Simulation summary

beta-silicon nitride, iron replacing silicon, in its lowest form at each charge | DFT-r2SCAN (remark: the supercell may bias an open shell's anisotropy; not checked against measurements) | slope of the formation energy with tensile biaxial strain in the (001) plane (charge -2, Fermi level at the valence band top) -206 meV/% | slope of the formation energy with tensile strain under uniaxial stress along [100] (charge -2, Fermi level at the valence band top, minimum over orientations) -95 meV/% | slope of the formation energy with tensile strain under uniaxial stress along [100] (charge -2, Fermi level at the valence band top, maximum over orientations) -28 meV/%
β-gallium(III) oxide [C2/m], beryllium replacing gallium neighboring magnesium replacing gallium, in its lowest form at each charge | DD-r2SCAN (remark: the supercell may bias an open shell's anisotropy; not checked against measurements) | slope of the formation energy with tensile biaxial strain in the (001) plane (charge -1, Fermi level at the valence band top) -12 meV/% | slope of the formation energy with tensile strain under uniaxial stress along [100] (charge -1, Fermi level at the valence band top) -27 meV/%
CaF2 (calcium fluoride) [Fm-3m], sodium replacing calcium neighboring a hydrogen interstitial, in its lowest form at each charge | DFT-r2SCAN (remark: the supercell may bias an open shell's anisotropy; not checked against measurements) | slope of the formation energy with tensile biaxial strain in the (001) plane (charge +1, Fermi level at the valence band top, minimum over orientations) -142 meV/% | slope of the formation energy with tensile biaxial strain in the (001) plane (charge +1, Fermi level at the valence band top, maximum over orientations) -4 meV/% | slope of the formation energy with tensile strain under uniaxial stress along [110] (charge +1, Fermi level at the valence band top, minimum over orientations) -65 meV/% | slope of the formation energy with tensile strain under uniaxial stress along [110] (charge +1, Fermi level at the valence band top, maximum over orientations) 1 meV/%
C-type yttria, cobalt replacing yttrium, in its lowest form at each charge | DD-r2SCAN (remark: the supercell may bias an open shell's anisotropy; not checked against measurements) | slope of the formation energy with tensile biaxial strain in the (001) plane (charge -1, Fermi level at the valence band top) 57 meV/% | slope of the formation energy with tensile strain under uniaxial stress along [110] (charge -1, Fermi level at the valence band top, minimum over orientations) 7 meV/% | slope of the formation energy with tensile strain under uniaxial stress along [110] (charge -1, Fermi level at the valence band top, maximum over orientations) 39 meV/%
α-Al2O3 [R-3c], Hf on Al's site next to N on O's site, in its lowest form at each charge | DD-r2SCAN (remark: the supercell may bias an open shell's anisotropy; not checked against measurements) | slope of the formation energy with tensile biaxial strain in the (001) plane (charge -1, Fermi level at the valence band top) -547 meV/% | slope of the formation energy with tensile strain under uniaxial stress along [100] (charge -1, Fermi level at the valence band top, minimum over orientations) -214 meV/% | slope of the formation energy with tensile strain under uniaxial stress along [100] (charge -1, Fermi level at the valence band top, maximum over orientations) -158 meV/%
low quartz (silica), carbon replacing silicon neighboring a sodium interstitial, in its lowest form at each charge | DFT-HSE06 (remark: the supercell may bias an open shell's anisotropy; not checked against measurements) | slope of the formation energy with tensile biaxial strain in the (001) plane (charge 0) -65 meV/% | slope of the formation energy with tensile strain under uniaxial stress along [100] (charge 0, minimum over orientations) -48 meV/% | slope of the formation energy with tensile strain under uniaxial stress along [100] (charge 0, maximum over orientations) -21 meV/%
Si2N2O [Cmc21], F on O's site next to P on Si's site, in its lowest form at each charge | DFT-HSE06 (remark: the supercell may bias an open shell's anisotropy; not checked against measurements) | slope of the formation energy with tensile biaxial strain in the (001) plane (charge +1, Fermi level at the valence band top) -84 meV/% | slope of the formation energy with tensile strain under uniaxial stress along [100] (charge +1, Fermi level at the valence band top) -15 meV/%
HfZrO4 [Pc], La on Zr's site next to a vacancy of O, an ordered alloy, in its lowest form at each charge | DFT-HSE06 (remark: the supercell may bias an open shell's anisotropy; not checked against measurements) | slope of the formation energy with tensile biaxial strain in the (001) plane (charge 0) -140 meV/% | slope of the formation energy with tensile strain under uniaxial stress along [100] (charge 0) -44 meV/%
monoclinic hafnia, lutetium replacing hafnium neighboring tantalum replacing hafnium, in its lowest form at each charge | HSEsol (remark: the supercell may bias an open shell's anisotropy; not checked against measurements) | slope of the formation energy with tensile biaxial strain in the (001) plane (charge -1, Fermi level at the valence band top) -72 meV/% | slope of the formation energy with tensile strain under uniaxial stress along [100] (charge -1, Fermi level at the valence band top) -73 meV/%
cassiterite (tin dioxide), cobalt replacing tin, in its lowest form at each charge | DD-r2SCAN (remark: the supercell may bias an open shell's anisotropy; not checked against measurements) | slope of the formation energy with tensile biaxial strain in the (001) plane (charge -1, Fermi level at the valence band top) 57 meV/% | slope of the formation energy with tensile strain under uniaxial stress along [100] (charge -1, Fermi level at the valence band top) 11 meV/%
rhombohedral LaAlO3 [R-3c], N on O's site next to Si on Al's site, in its lowest form at each charge | DD-r2SCAN (remark: rough, as the host's stress is far from linear; the supercell may bias an open shell's anisotropy; not checked against measurements) | slope of the formation energy with tensile biaxial strain in the (001) plane (charge +1, Fermi level at the valence band top) 58 meV/% | slope of the formation energy with tensile strain under uniaxial stress along [100] (charge +1, Fermi level at the valence band top, minimum over orientations) -28 meV/% | slope of the formation energy with tensile strain under uniaxial stress along [100] (charge +1, Fermi level at the valence band top, maximum over orientations) 43 meV/%
quartz-type germania, nitrogen replacing oxygen neighboring nitrogen replacing oxygen, in its lowest form at each charge | DFT-HSE06 (remark: the supercell may bias an open shell's anisotropy; not checked against measurements) | slope of the formation energy with tensile biaxial strain in the (001) plane (charge +1, Fermi level at the valence band top) 130 meV/% | slope of the formation energy with tensile strain under uniaxial stress along [100] (charge +1, Fermi level at the valence band top, minimum over orientations) -12 meV/% | slope of the formation energy with tensile strain under uniaxial stress along [100] (charge +1, Fermi level at the valence band top, maximum over orientations) 117 meV/%
cubic indium(III) oxide, silver replacing indium, in its lowest form at each charge | DD-r2SCAN (remark: the supercell may bias an open shell's anisotropy; not checked against measurements) | slope of the formation energy with tensile biaxial strain in the (001) plane (charge -1, Fermi level at the valence band top, minimum over orientations) -63 meV/% | slope of the formation energy with tensile biaxial strain in the (001) plane (charge -1, Fermi level at the valence band top, maximum over orientations) -24 meV/% | slope of the formation energy with tensile strain under uniaxial stress along [110] (charge -1, Fermi level at the valence band top, minimum over orientations) -29 meV/% | slope of the formation energy with tensile strain under uniaxial stress along [110] (charge -1, Fermi level at the valence band top, maximum over orientations) 13 meV/%
cuprite copper(I) oxide, chlorine replacing oxygen neighboring nitrogen replacing oxygen, in its lowest form at each charge | DD-r2SCAN (remark: the supercell may bias an open shell's anisotropy; not checked against measurements) | slope of the formation energy with tensile biaxial strain in the (001) plane (charge +1, Fermi level at the valence band top, minimum over orientations) -41 meV/% | slope of the formation energy with tensile biaxial strain in the (001) plane (charge +1, Fermi level at the valence band top, maximum over orientations) 4 meV/% | slope of the formation energy with tensile strain under uniaxial stress along [110] (charge +1, Fermi level at the valence band top, minimum over orientations) -23 meV/% | slope of the formation energy with tensile strain under uniaxial stress along [110] (charge +1, Fermi level at the valence band top, maximum over orientations) 2 meV/%
rock-salt magnesium oxide, lithium replacing magnesium neighboring scandium replacing magnesium, in its lowest form at each charge | DD-r2SCAN (remark: the supercell may bias an open shell's anisotropy; not checked against measurements) | slope of the formation energy with tensile biaxial strain in the (001) plane (charge +1, Fermi level at the valence band top, minimum over orientations) -91 meV/% | slope of the formation energy with tensile biaxial strain in the (001) plane (charge +1, Fermi level at the valence band top, maximum over orientations) -68 meV/% | slope of the formation energy with tensile strain under uniaxial stress along [110] (charge +1, Fermi level at the valence band top, minimum over orientations) -43 meV/% | slope of the formation energy with tensile strain under uniaxial stress along [110] (charge +1, Fermi level at the valence band top, maximum over orientations) -27 meV/%
hafnon (hafnium silicate), lanthanum replacing hafnium neighboring a hydrogen interstitial, in its lowest form at each charge | HSEsol (remark: the supercell may bias an open shell's anisotropy; not checked against measurements) | slope of the formation energy with tensile biaxial strain in the (001) plane (charge +2, Fermi level at the valence band top) -286 meV/% | slope of the formation energy with tensile strain under uniaxial stress along [100] (charge +2, Fermi level at the valence band top, minimum over orientations) -153 meV/% | slope of the formation energy with tensile strain under uniaxial stress along [100] (charge +2, Fermi level at the valence band top, maximum over orientations) -117 meV/%
ZrSiO4 (zirconium silicate) [I41/amd], nitrogen replacing oxygen neighboring phosphorus replacing silicon, in its lowest form at each charge | DD-r2SCAN (remark: the supercell may bias an open shell's anisotropy; not checked against measurements) | slope of the formation energy with tensile biaxial strain in the (001) plane (charge +1, Fermi level at the valence band top) -45 meV/% | slope of the formation energy with tensile strain under uniaxial stress along [100] (charge +1, Fermi level at the valence band top, minimum over orientations) -38 meV/% | slope of the formation energy with tensile strain under uniaxial stress along [100] (charge +1, Fermi level at the valence band top, maximum over orientations) -5 meV/%